Al$_{8}$Fe$_{4}$Ti in I4/mmm / r²SCAN / net magnetization 0.45 μB/atom
AgCsTe in I4/mmm / r²SCAN / net magnetization 0.00 μB/atom
Gd$_{4}$NaAs$_{3}$S$_{2}$ in R$\bar{3}$m / r²SCAN+rVV10 (remark: the magnetic order is undecided) / net magnetization 1.40 μB/atom
Ni$_{3}$Ta$_{3}$B$_{2}$P in P$\bar{6}$2m / PBE / net magnetization 0.00 μB/atom
BaCe3N in Pm-3m / PBE / net magnetization 0.00 μB/atom
ZrMn$_{2}$Si$_{4}$O$_{12}$ in P4/nbm / r²SCAN+U+rVV10 / net magnetization 0.00 μB/atom
NaTlF2 in C2/c / r²SCAN+rVV10 / net magnetization 0.00 μB/atom
Ir$_{2}$Zr$_{2}$Si in C2/m / PBE / net magnetization 0.00 μB/atom
IrRh$_{5}$Ba$_{3}$ in P$\bar{3}$m1 / r²SCAN / net magnetization 0.15 μB/atom
CoCuRb$_{2}$F$_{6}$ in Cmmm / r²SCAN+U / net magnetization 0.00 μB/atom
BaRa$_{2}$Br$_{6}$ in I4/mmm / r²SCAN+rVV10 / net magnetization 0.00 μB/atom
KNbMoO6 in P21/m / r²SCAN / net magnetization 0.00 μB/atom
Rh$_{3}$CeB$_{2}$ in P6/mmm / PBE / net magnetization 0.11 μB/atom; vs experiment: saturation moment per atom = 0.07 μB (magnetization measurement)
WTi$_{2}$O$_{6}$ in P4$_{2}$/mnm / r²SCAN / net magnetization 0.00 μB/atom
NaIn2GaF6 in Fm-3m / PBE / net magnetization 0.00 μB/atom
YLiAs in P4/nmm / PBE / net magnetization 0.00 μB/atom
GaPt$_{4}$Sc in P4/mmm / r²SCAN / net magnetization 0.00 μB/atom
Co2Pt in Cmcm / r²SCAN / net magnetization 1.40 μB/atom
CdAu$_{4}$Ca$_{3}$ in Im$\bar{3}$m / r²SCAN / net magnetization 0.00 μB/atom
sulfuryl dichloride (SO$_{2}$Cl$_{2}$) in Fdd2 / rev-vdW-DF2 / net magnetization 0.00 μB/atom
SnCs$_{2}$Cl$_{4}$ in I4/mmm / HSEsol / net magnetization 0.00 μB/atom
Tc$_{5}$MoLi$_{7}$O$_{24}$ in Pmn2$_{1}$ / r²SCAN / net magnetization 0.00 μB/atom
RbAuF4 in C2/m / r²SCAN / net magnetization 0.00 μB/atom
PuInBa$_{2}$O$_{6}$ in Fm$\bar{3}$m / r²SCAN / net magnetization 0.00 μB/atom
Sc$_{2}$KSe$_{6}$ in Immm / r²SCAN+rVV10 / net magnetization 0.00 μB/atom
Re$_{4}$PrSi$_{2}$ in Pnnm / PBE (remark: 4f moments left out) / net magnetization 0.00 μB/atom
FeNa$_{2}$CsF$_{6}$ in C2/m / r²SCAN+U / net magnetization 0.00 μB/atom
PdNaI$_{3}$ in P2/m / r²SCAN+rVV10 / net magnetization 0.00 μB/atom
CsKCoO3 in P21/m / HSE06 / net magnetization 0.00 μB/atom
SnCdNa$_{2}$Se$_{4}$ in I$\bar{4}$2m / r²SCAN+rVV10 / net magnetization 0.00 μB/atom
UO$_{2}$(O$_{2}$)·4H$_{2}$O in C2/c / r²SCAN+rVV10 / net magnetization 0.00 μB/atom
PaYRa$_{2}$O$_{6}$ in R$\bar{3}$ / r²SCAN / net magnetization 0.00 μB/atom